At the r²SCAN level, orthorhombic PtCaNa2 [Cmcm, No. 63] shows a net magnetization of 0.00 μB/atom.
At the HSE level, monoclinic vanadium antimonate [Cc, No. 9] shows a theoretical energy band gap of 2.39 eV.
According to r2SCAN, of the electrons alone, tetragonal LaLiO2 [P4/nmm, No. 129] has a linear birefringence of 0.021 and a refraction index of 2.095.
According to r²SCAN, tetragonal Ga8CoLu2 [P4/mmm, No. 123] has a ρ_calc of 8.61 g cm⁻³, a ΔE vs. competing phases of -2 meV/atom, a cohesive energy of the solid of 3.74 eV per atom and a DOS at the Fermi level of 0.35 per eV per atom.
At the r²SCAN level, rhombohedral SrZr4As6O24 [R-3, No. 148] shows a volume per atom of 16.0 Å³/atom.
According to r2SCAN with independent particles and HSE06's gap, at 589 nm, SrZnO2 [Pnma] has a birefringence Δn at 589 nm for a photon energy below the direct gap of 0.043 and a refractive index at 589 nm (for photon energies below the direct gap) of 1.94.
According to optB86b-vdW, trigonal CuYCl [P-3m1, No. 164] has a volume per atom of 23.0 Å³/atom.
At the r²SCAN level, fcc cobalt monohydride shows a volume per atom of 6.7 Å³/atom.
According to r²SCAN, monoclinic KRbSiO3 [P2_1, No. 4] has a volume per atom of 16.7 Å³/atom.
At the r²SCAN level, tetragonal PtMoLi4Si2 [P-4m2, No. 115] shows a volume per atom of 13.8 Å³/atom.
At the r2SCAN+rVV10 level, trigonal NeIn [P-3m1, No. 164] shows a ρ_calc of 4.55 g cm⁻³, a ΔE vs. competing phases of 83 meV/atom, a cohesive energy of the solid of 1.28 eV per atom and a DOS at the Fermi level of 0.20 per eV per atom.
According to r²SCAN, tetragonal Cu2PdH2 [I-4m2, No. 119] has a net magnetization of 0.00 μB/atom.
At the r2SCAN, for the best-conducting or the mean polarisation level, rhombohedral In2ZnLi2 [R-3m, No. 166] shows an energy of the lowest-lying plasmon mode for the most conducting or the mean polarization of 11.24 eV.
At the G0W0 with spin-orbit coupling level, RbBr2F [P4/mmm] shows a theoretical energy band gap of 4.29 eV.
At the r2SCAN+rVV10 level, monoclinic TlSbP2Se6 [P2_1, No. 4] shows an E_f of -0.26 eV per atom.
According to r²SCAN, orthorhombic Al2SrSe4 [Cccm, No. 66] has a volume per atom of 27.1 Å³/atom.